Simulation summary

ordered LaSe₁.₇₅S₀.₂₅ [P1] was studied in HSE, where its computed minimum direct band gap equals 1.31 eV.